One fluorine atom captured by a single vacancy in Zr in P63/mmc, hexagonal (F adjacent to 5 Zr, relative to the vacancy-free host and F2 gas) was studied in r²SCAN+rVV10 on rescaled r²SCAN geometries (remark: not checked against measurements), where its solution energy without ZPE correction equals -2.50 eV and its zero-point-corrected dissolution energy (zero-point term from r²SCAN) equals -2.48 eV. The Cl(i) defect in Hf in P63/mmc, hexagonal (lowest-energy site, Cl coordinated by 6 Hf, relative to gas-phase Cl2) was studied in r2SCAN (remark: not checked against measurements), where its solution energy without ZPE correction equals -0.78 eV and its ZPE-corrected solution energy equals -0.74 eV. Within r2SCAN, the Mn(Si) defect in RhSi in Pnma, orthorhombic (remark: not checked against measurements) is found to have a solution energy of Mn relative to bulk Mn and bulk Si of 1.95 eV. an additional Ni atom in carbon-doped oxide (SiCOH) with one methyl per Si atom (charge state +1, EF at midgap, averaged over the lowest-energy site of each cell) was studied in r2SCAN (remark: not checked against measurements; the glass is a bond-switching model), where its heat of solution relative to bulk Ni equals 2.72 eV and its solution energy relative to an isolated Ni atom equals -1.87 eV. an extra Si atom in amorphous Ir45Ta55 (relaxed from the largest voids, mean over sites) was studied in r2SCAN (remark: not checked against measurements; a learned potential made the glass), where its heat of solution relative to bulk Si equals -0.94 eV and its E_sol at the TS of the minimum-barrier hop (vs. bulk Si) equals 0.36 eV. Within RPBE on r²SCAN geometries, the Zn(W) defect in CW2 in P-31m, trigonal (remark: not checked against measurements) is found to have a solution energy of Zn relative to bulk Zn and bulk W of 1.28 eV. Phosphorus trapped by the zirconium vacancy in NZr in Fm-3m, cubic (P coordinated by 1 N, vacancy formation energy included, P referenced to P2 gas and removed Zr to elemental Zr) was studied in RPBE on rescaled r²SCAN geometries (remark: not checked against measurements), where its solution energy without ZPE correction equals 4.73 eV and its zero-point-corrected dissolution energy (zero-point term from r²SCAN) equals 4.77 eV. The Cl(i) defect in Fe in Im-3m, cubic (FM, most stable site, μ_Cl from Cl2 gas) was studied in r²SCAN on rescaled RPBE geometries (remark: not checked against measurements; the small cell strains the interstitial, raising its energy; this functional tends to overestimate metals' moments), where its solution energy without ZPE correction equals 3.75 eV and its E_sol incl. RPBE ZPE equals 3.80 eV. Within r2SCAN, an additional cobalt atom in the amorphous Y2Si2O7 matrix (charge state +3, EF at midgap, averaged over the lowest-energy site of each cell) (remark: not checked against measurements; a learned potential made the glass) is found to have a heat of solution relative to bulk Co of 3.33 eV and a solution energy relative to an isolated Co atom of -1.29 eV. The Pt(Ti) defect in CNTi2 in I41/amd, tetragonal (chemically ordered alloy) was studied in r2SCAN (remark: not checked against measurements), where its solution energy of Pt relative to bulk Pt and bulk Ti equals 6.68 eV. Within PBEsol on r²SCAN geometries, the Zn(Zr) defect in Si2Zr in Cmcm, orthorhombic (Δμi ≤ 0 and vacancy E_f ≥ 0 as the only bounds on the rich limits, no limits from other compounds) (remark: not checked against measurements) is found to have a Zn impurity formation energy in the Zr-rich limit, referenced to bulk Zn of 4.22 eV and a Zn impurity formation energy in the Si-rich limit, referenced to bulk Zn of 1.94 eV. The Ir(Sc) defect in AlSc in Pm-3m, cubic was studied in optB86b-vdW on r²SCAN geometries (remark: not checked against measurements; may not be converged with the cell's size), where its solution energy of Ir relative to bulk Ir and bulk Sc equals -0.07 eV. The Be(N) defect in MoN in Pnma, orthorhombic (Δμi ≤ 0 and vacancy E_f ≥ 0 as the only bounds on the rich limits, no limits from other compounds) was studied in RPBE on r²SCAN geometries (remark: not checked against measurements; the perfect host can distort, which makes this less sure), where its Be impurity formation energy in the Mo-rich limit, referenced to bulk Be equals 1.77 eV and its Be impurity formation energy in the N-rich limit, referenced to bulk Be equals 2.21 eV. Within r2SCAN, the Sc(Pt) defect in Al2Pt in Fm-3m, cubic (remark: not checked against measurements) is found to have a solution energy of Sc relative to bulk Sc and bulk Pt of 4.26 eV. Within HSE06 on r²SCAN geometries, an additional iridium atom in the amorphous ZrO2 matrix (in the 0 charge state, mean over the most stable site of each cell) (remark: not checked against measurements; a learned potential made the glass) is found to have a solution energy relative to an isolated Ir atom of -3.11 eV. Hydrogen trapped by the silicon vacancy in Si2Ta in P6222, hexagonal (H coordinated by 2 Ta and 2 Si, vacancy formation energy included, H referenced to H2 gas and removed Si to elemental Si) was studied in r²SCAN+rVV10 on rescaled r²SCAN geometries (remark: not checked against measurements), where its solution energy without ZPE correction equals 2.06 eV and its zero-point-corrected dissolution energy (zero-point term from r²SCAN) equals 2.09 eV. The Ge(Ti) defect in SiTi in Pnma, orthorhombic was studied in PBEsol on r²SCAN geometries (remark: not checked against measurements), where its solution energy of Ge relative to bulk Ge and bulk Ti equals 4.03 eV. Within PBEsol on r²SCAN geometries, the Zr(V) defect in NV2 in P-31m, trigonal (remark: not checked against measurements) is found to have a solution energy of Zr relative to bulk Zr and bulk V of 0.60 eV. Vanadium substituting for osmium in AlOs in Pm-3m, cubic (Δμi ≤ 0 and vacancy E_f ≥ 0 as the only bounds on the rich limits, no limits from other compounds) was studied in optB86b-vdW on r²SCAN geometries (remark: not checked against measurements), where its V impurity formation energy in the Os-rich limit, referenced to bulk V equals 0.42 eV and its V impurity formation energy in the Al-rich limit, referenced to bulk V equals -0.32 eV. Within RPBE on r²SCAN geometries, Ge on Hf's site in HfC in Fm-3m (rich limits set by the pure elements or spontaneous vacancies, ignoring other compounds) (remark: not checked against measurements) is found to have a Ge impurity formation energy in the Hf-rich limit, referenced to bulk Ge of 5.61 eV and a Ge impurity formation energy in the C-rich limit, referenced to bulk Ge of 4.49 eV. The Sn(B) defect in B2Zr in P6/mmm, hexagonal (Δμi ≤ 0 and vacancy E_f ≥ 0 as the only bounds on the rich limits, no limits from other compounds) was studied in RPBE on r²SCAN geometries (remark: not checked against measurements; may not be converged with the cell's size), where its Sn impurity formation energy in the Zr-rich limit, referenced to bulk Sn equals 5.39 eV and its Sn impurity formation energy in the B-rich limit, referenced to bulk Sn equals 6.89 eV. Within optB86b-vdW on r²SCAN geometries, the Pt(Nb) defect in NNb2 in P-31m, trigonal (Δμi ≤ 0 and vacancy E_f ≥ 0 as the only bounds on the rich limits, no limits from other compounds) (remark: not checked against measurements) is found to have a Pt impurity formation energy in the Nb-rich limit, referenced to bulk Pt of 2.39 eV and a Pt impurity formation energy in the N-rich limit, referenced to bulk Pt of 0.82 eV. Within PBEsol on r²SCAN geometries, an additional silver atom in the amorphous Al3O3N matrix (charge state +1, EF at midgap, averaged over the lowest-energy site of each cell) (remark: not checked against measurements; a learned potential made the glass) is found to have a heat of solution relative to bulk Ag of 1.55 eV and a solution energy relative to an isolated Ag atom of -1.53 eV. The C(i) defect in NTa in P-62m, hexagonal (most stable site, C taken from diamond) was studied in r²SCAN+rVV10 on rescaled r²SCAN geometries (remark: not checked against measurements; the lowest interstitial has a host atom off its site, which may take a high barrier to reach; in the undisturbed crystal it would dissolve less, bind to vacancies much more strongly and perhaps move faster), where its solution energy without ZPE correction equals 1.99 eV. Within PBEsol on r²SCAN geometries, the Ga(N) defect in N3Nb4 in I4/mmm, tetragonal (most favorable crystallographically distinct site) (remark: not checked against measurements) is found to have a solution energy of Ga relative to bulk Ga and N2 of 6.49 eV. Within r2SCAN, bromine trapped by the aluminum vacancy in AlRh in Pm-3m, cubic (Br coordinated by 8 Rh and 6 Al, vacancy formation energy included, Br referenced to Br2 gas and removed Al to elemental Al) (remark: not checked against measurements) is found to have a solution energy without ZPE correction of 5.78 eV and a ZPE-corrected solution energy of 5.80 eV. The Cd(Si) defect in Ni2Si in Pnma, orthorhombic (Δμi ≤ 0 and vacancy E_f ≥ 0 as the only bounds on the rich limits, no limits from other compounds) was studied in optB86b-vdW on r²SCAN geometries (remark: not checked against measurements), where its Cd impurity formation energy in the Ni-rich limit, referenced to bulk Cd equals 0.42 eV and its Cd impurity formation energy in the Si-rich limit, referenced to bulk Cd equals 2.03 eV. Hf on Ir's site in IrSi in Pnma was studied in optB86b-vdW on r²SCAN geometries (remark: not checked against measurements), where its solution energy of Hf relative to bulk Hf and bulk Ir equals 0.20 eV. Within RPBE on rescaled r²SCAN geometries, fluorine trapped by the nitrogen vacancy in N6Ta5 in P63/mcm, hexagonal (F coordinated by 4 Ta and 4 N, vacancy formation energy included, F from HF releasing H2, removed N referenced to elemental N) (remark: not checked against measurements; the real crystal is probably full of vacancies, unlike this ideal one) is found to have a solution energy without ZPE correction of 2.38 eV and a zero-point-corrected dissolution energy (zero-point term from r²SCAN) of 2.33 eV. The Bi(N) defect in N5Ta4 in I4/m, tetragonal (lowest-energy inequivalent site, rich limits bounded by the elemental phases or spontaneous vacancy formation, competing compounds not considered) was studied in PBEsol on r²SCAN geometries (remark: not checked against measurements), where its Bi impurity formation energy in the Ta-rich limit, referenced to bulk Bi equals 6.42 eV and its Bi impurity formation energy in the N-rich limit, referenced to bulk Bi equals 8.69 eV. Within PBEsol on r²SCAN geometries, the Ir(Nb) defect in Nb in Im-3m, cubic (remark: not checked against measurements) is found to have a heat of solution of Ir from bulk iridium of -1.78 eV. The Au(B) defect in B2Nb in P6/mmm, hexagonal was studied in r2SCAN (remark: not checked against measurements; the ideal crystal is unstable in this method), where its solution energy of Au relative to bulk Au and bulk B equals 4.23 eV.